Computed values

According to LDA, the (100) surface of Zr4Zn2S (C2/m) (4.4 Å film) has an E_vac − EF of 3.8 eV.
According to HSE06, hexagonal Mg3NiPd2Ga3 (P-62m, #189) (remark: doubtful: it includes the strain energy of another functional's geometry) has a formation energy referenced to the P-62m phases of MgPdGa and MgNiGa of -25.46 meV per atom.
According to r2SCAN+SOC, the (100) surface plane of tetragonal HfTi2Si2 (P4/mbm, #127) (10.3 Å film) has a computed electronic band gap of 0.0 eV.
At the PBEsol level, Ru substituting for Fe in LiFeAl2O6 (C2/m) (1 in 5) (remark: not the ground state) shows a M_tot per cell of 14.99 μB and a maximum atom-resolved spin moment of 2.317 μB.